- barium yttrium silver sulfide (Ba₂YAg₅S₆) (No. 12): r²SCAN+rVV10 magnetic moment 0.00 μ_B/atom
- zirconium indium nitride (Zr₄InN₂) (No. 63): r²SCAN formation energy per atom -1.23 eV per atom
- hafnium titanium germanide (HfTi₂Ge) (No. 63), (010) surface: r²SCAN E_ads(H) from r2SCAN -0.52 eV
- ScTi3N (Pm-3m): r²SCAN calculated density 4.38 g/cm3, signed distance to the hull of all other phases (positive above) 167 meV/atom, atomisation energy per atom 5.29 eV per atom, density of states at the Fermi energy 0.63 per eV per atom